r²SCAN predicts that Sc2Rh4Ir2B (I4/mmm) has a volume of 14.1 Å³ per atom.
r²SCAN gives LaAl12 (I4/mmm) a mean Bader charge (La) of 1.31 e and a mean Bader charge (Al) of -0.11 e.
r²SCAN shifted to the HSE06 gap gives Sr10Al2ClF25 (Fd-3m) a refractive index at long wavelengths of 1.50, an electronic permittivity of 2.25, a refractive index at 589 nm of 1.51, a Abbe number of 95, an onset of direct absorption at 1 per μm of 8.35 eV and a calculated onset above band gap of 0.05 eV.
r²SCAN+rVV10 predicts that half-Heusler CaAuBi has an electrons per atom (filled shells, Au 5d) of 9.8, a band centre from the Fermi level (filled shells, Au 5d) of -5.28 eV, an electrons per atom (filled shells, Bi 6s) of 1.9, a band centre from the Fermi level (filled shells, Bi 6s) of -11.58 eV, an electrons per atom (filled shells, Bi 6p) of 4.2 and a band centre from the Fermi level (filled shells, Bi 6p) of -3.01 eV.
r²SCAN+U shifted to the HSE06 gap gives CsCoF3 (C2/m) a refractive index at 589 nm (at 3° from a) of 1.57, a refractive index at 589 nm (along b) of 1.57 and a refractive index at 589 nm (nearly perpendicular to the ab plane) of 1.58.
r²SCAN gives Y2Co4GaGe3 (P-4m2) a bulk modulus of 115 GPa.
r²SCAN predicts that La7CoPt4 (Cm) (remark: metallic, and in good metals electrons carry most of the heat) has a bulk over shear modulus of 3.78, a longitudinal sound speed of 2.92 km/s, a transverse sound speed of 1.29 km/s, a mean sound speed of 1.46 km/s, a Debye temperature of 142 K and a minimum lattice thermal conductivity of 0.33 W/(m K).
r²SCAN predicts that LiCu3S2 (Ibam) has a hole mass (along c) of 0.57 m_e, a hole mass (along a) of 1.8 m_e and a hole mass (along b) of 5.3 m_e.
r²SCAN gives Sr2AgGa3Ge4 (P-4m2) a density of 5.99 g/cm³.
r²SCAN gives Ca2ScSbO6 (P21/m) an elastic constant (C46) of -1.9 GPa.
r²SCAN+rVV10 predicts that Ag2CuSbTe4 (I-42m) has a plasma frequency of 2.09 eV, a rms Fermi velocity of 4.08 ×10⁵ m/s, a resistivity times mean free path of 47.8 ×10⁻¹⁶ Ω m², a lowest plasma frequency of 1.71 eV, a highest plasma frequency of 2.25 eV and a resistivity times mean free path along best axis of 41.2 ×10⁻¹⁶ Ω m².
HSE gives IrPSe (P21/c) a calculated band gap of 1.80 eV.
r²SCAN gives PdPtB (Pmn21) a mean Bader basin volume (Pd) of 15.2 Å³, a mean Bader basin volume (Pt) of 17.5 Å³ and a mean Bader basin volume (B) of 6.1 Å³.
r²SCAN predicts that LaMg2In3 (P63/mmc) has a field gradient Vzz (La) of -1.24 ×10²¹ V/m², a field gradient's asymmetry (La) of 0.00, a quadrupole coupling size (La) of 6.19 MHz, a highest NQR line (La) of 1.33 MHz, a field gradient Vzz (Mg) of 0.70 ×10²¹ V/m² and a field gradient's asymmetry (Mg) of 0.00.
r²SCAN shifted to the HSE06 gap predicts that PbPaWO6 (P-31c) has a refractive index at long wavelengths of 2.49, an electronic permittivity of 6.18, a refractive index at 589 nm of 3.02, a birefringence at long wavelengths of 0.389, a birefringence at 589 nm of 1.308 and an onset of direct absorption at 1 per μm of 1.13 eV.
r²SCAN predicts that YZr3Fe8 (R3m) has a states at the Fermi level per eV per atom of its element (Y 4d) of 0.29, a states at the Fermi level per eV per atom of its element (Zr 4d) of 0.48 and a states at the Fermi level per eV per atom of its element (Fe 3d) of 0.39.
r²SCAN+rVV10 gives La4SnSbTe2 (P2/m) a shear modulus of 31.1 GPa, a Young's modulus of 78.7 GPa, a Poisson ratio of 0.26, a density of 6.30 g/cm³, a hydrostatic bulk modulus of 55.8 GPa and a universal anisotropy index of 1.9.
r²SCAN predicts that CaAgGe2O6 (C2/c) has an elastic constant (C46) of -6.9 GPa.
r²SCAN+rVV10 predicts that ordered W0.75Mo0.25S2 (P-6m2) has a hole mass (in the ab plane) of 0.65 m_e and a hole mass (along c) of 1.7 m_e.
r²SCAN predicts that Rh3IrAl4 (Pmmm) has a bulk modulus of 224 GPa.
r²SCAN gives Y2NiSi2 (C2/m) a volume of 18.9 Å³ per atom.
r²SCAN predicts that CrFeRuGe (F-43m) has an electrons per atom (filled shells, Ge 4s) of 1.3, a band centre from the Fermi level (filled shells, Ge 4s) of -10.13 eV, an electrons per atom (filled shells, Ge 4p) of 3.0 and a band centre from the Fermi level (filled shells, Ge 4p) of -4.79 eV.
r²SCAN gives Rh5CuZn6 (Immm) a states at the Fermi level per eV per atom of its element (Rh 4d) of 0.65, a states at the Fermi level per eV per atom of its element (Cu 3d) of 0.097 and a states at the Fermi level per eV per atom of its element (Zn 3d) of 0.017.
r²SCAN gives Y2RuIr (P4/mmm) a width of hyperbolic range of 0.00 eV and a mean interband ε2 from 800 to 2500 nm of 31.